First-principles data

crystal & theory & remark & result \\
\hline
ZrRu (110) (Pm$\bar{3}$m) on a MnO (100) (Fm$\bar{3}$m) substrate & r²SCAN+rVV10 & - & shortest film–substrate distance 2.17 Å; dipole potential step across the interface 1.53 eV \\
Ba0.5Pb0.5ZrO3/LaScO3 on Ba0.5Pb0.5ZrO3(001) & a dielectric-dependent hybrid with spin–orbit coupling & - & ΔE$_v$ (Ba$_{0.5}$Pb$_{0.5}$ZrO$_3$ relative to LaScO$_3$) 0.363 eV; calculated bandgap of Ba$_{0.5}$Pb$_{0.5}$ZrO$_3$ 4.388 eV; calculated bandgap of LaScO$_3$ 5.953 eV \\
film of TiSi$_2$ on Si (001), with Pd segregation & r²SCAN & - & interface energy per unit area 1.19 J/m² \\
BaS$_3$ (101) (P$\bar{4}$2$_1$m) on an InSe (0001) (P$\bar{6}$m2) substrate & r²SCAN+rVV10 & - & ideal work of separation 0.28 J/m²; shortest film–substrate distance 3.29 Å; dipole potential step across the interface -0.14 eV \\
NbRu (110) (P4/mmm) on an Y$_2$SiO$_5$ (20$\bar{1}$) (C2/c) substrate & r²SCAN+rVV10 & - & shortest film–substrate distance 1.99 Å; dipole potential step across the interface 1.75 eV \\
ZrO$_2$ (110) (Fm$\bar{3}$m) on a Mo (110) (Im$\bar{3}$m) substrate & r²SCAN+rVV10 & it rests on a soft mode; this method missed its lab check & static ε$_{zz}$ of the film (z along the normal) 38.1 \\
Sc(0001) on LaScO3(100) (orthorhombic perovskite structure) & r²SCAN+rVV10 with HSE06 band edges & - & Φ$_{Bn}$ 1.08 eV \\
YSi$_2$ (10$\bar{1}$0) (P6/mmm) on a LaSF (001) (P4/nmm) substrate & r²SCAN+rVV10 & - & shortest film–substrate distance 2.87 Å; dipole potential step across the interface -0.09 eV \\